First-principles data

[r2SCAN+SOC] Ti2TaRu6Al3 (space group P-3m1), (10-10) surface, 11.1 Å film (remark: doubtful: it includes the strain energy of another functional's geometry): surface energy = 2.82 J/m2
[SevenNet-0 (machine-learned potential)] (100) Rb2MgHF3 surface (space group #71), 10.1 Å thick film: surface energy = 0.34 J/m2
[BLYP+D3] (100) ordered Hg0.5Zn0.5Se surface (space group #33), 10.7 Å thick film (remark: doubtful: it includes the strain energy of another functional's geometry): surface energy = 0.49 J/m2
[DFT-LDA] (100) Zr3GeO surface (space group #63), 3.5 Å thick film (remark: doubtful: it includes the strain energy of another functional's geometry): surface energy = 1.98 J/m2
[DFT (PBEsol)] (11-20) K2Hg2AsSb surface (space group #156), 9.3 Å thick film: surface energy = 0.34 J/m2
[PET-OMat-S (machine-learned potential)] (001) Sc2TiMnSi2 surface (space group #115), 14.1 Å thick film: surface energy = 0.86 J/m2
[DFT (PBEsol)] Ru3NiAl6 (space group Amm2), (010) surface, 4.3 Å film: surface energy = 2.05 J/m2
[DFT (PBEsol)] (100) In4PAs2Sb surface (space group #121), 6.1 Å thick film: surface energy = 0.60 J/m2
[DFT (PBEsol)] (010) Ti2HgBr4 surface (space group #12), 8.6 Å thick film: surface energy = 0.36 J/m2
[HSE06 hybrid DFT] (10-10) LuPdAl surface (space group #189), 18.6 Å thick film (remark: doubtful: it includes the strain energy of another functional's geometry): surface energy = 1.61 J/m2
[HSE06 hybrid DFT] Y4Ag2InGa (space group R-3m), (11-20) surface, 12.8 Å film (remark: doubtful: it includes the strain energy of another functional's geometry): surface energy = 1.09 J/m2
[r2SCAN+SOC] (001) RbSrCl3 surface (space group #62), 15.2 Å thick film (remark: doubtful: it includes the strain energy of another functional's geometry): surface energy = 0.29 J/m2
[r2SCAN+SOC] (10-10) Y2Pt4InAl surface (space group #164), 11.5 Å thick film (remark: doubtful: it includes the strain energy of another functional's geometry): surface energy = 1.76 J/m2
[r2SCAN+D3(BJ)-ATM] (001) Ti5Ir6Zn surface (space group #71), 12.3 Å thick film: surface energy = 2.82 J/m2
[mBEEF] (10-10) Y3AuAl3Si2 surface (space group #189), 12.0 Å thick film (remark: doubtful: it includes the strain energy of another functional's geometry): surface energy = 1.00 J/m2
[DFT-LDA] (100) LaMnRuP2 surface (space group #119), 10.0 Å thick film (remark: doubtful: it includes the strain energy of another functional's geometry): surface energy = 2.08 J/m2
[r2SCAN+SOC] Ba2Pd6GaAs (space group R-3m), (11-20) surface, 9.9 Å film (remark: doubtful: it includes the strain energy of another functional's geometry): surface energy = 0.98 J/m2
[mBEEF] (111) Ni6In2C surface (space group #225), 17.3 Å thick film (remark: doubtful: it includes the strain energy of another functional's geometry): surface energy = 1.33 J/m2
[DFT (PBEsol)] MoSiC2 (space group R3m), (11-20) surface, 6.2 Å film: surface energy = 2.11 J/m2
[HSE06 hybrid DFT] (110) Ti3Ir2Pd surface (space group #123), 8.1 Å thick film (remark: doubtful: it includes the strain energy of another functional's geometry): surface energy = 1.99 J/m2
[r2SCAN+D3(BJ)-ATM] IrIn2O6 (space group Pnnm), (001) surface, 13.1 Å film: surface energy = 1.65 J/m2
[DFT (PBEsol)] (11-20) NiSnBi surface (space group #166), 8.5 Å thick film: surface energy = 0.82 J/m2
[PET-OMat-S (machine-learned potential)] (100) U2Pt2In surface (space group #127), 3.8 Å thick film (remark: not the ground state): surface energy = 1.34 J/m2
[DFT-LDA] RhAu2Zn3 (space group P4/mmm), (110) surface, 4.3 Å film (remark: doubtful: it includes the strain energy of another functional's geometry): surface energy = 1.87 J/m2
[HSE06 hybrid DFT] Cs2AgBiCl6 (space group I4/m), (100) surface, 3.8 Å film (remark: doubtful: it includes the strain energy of another functional's geometry): surface energy = 0.25 J/m2
[DFT-LDA] (0001) Ni2Sn3 surface (space group #167), 10.9 Å thick film: surface energy = 1.62 J/m2
[MS-B86bl] PdAuSb2 (space group P-3m1), (10-10) surface, 7.4 Å film (remark: doubtful: it includes the strain energy of another functional's geometry): surface energy = 0.52 J/m2
[HSE06 hybrid DFT] (110) Ba2Cd surface (space group #139), 8.9 Å thick film (remark: doubtful: it includes the strain energy of another functional's geometry): surface energy = 0.36 J/m2
[DFT-LDA] Rh5InAl4 (space group P4/mmm), (110) surface, 8.4 Å film (remark: doubtful: it includes the strain energy of another functional's geometry): surface energy = 2.28 J/m2
[optB88-vdW] (100) CaCu2GaGe surface (space group #44), 12.0 Å thick film (remark: doubtful: it includes the strain energy of another functional's geometry): surface energy = 1.15 J/m2
[r2SCAN meta-GGA] (110) HfIrCoAl surface (space group #216), 4.3 Å thick film (remark: doubtful: it includes the strain energy of another functional's geometry): surface energy = 2.19 J/m2
[rev-vdW-DF2] RhAl8 (space group I4/mmm), (101) surface, 10.7 Å film (remark: doubtful: it includes the strain energy of another functional's geometry): surface energy = 1.14 J/m2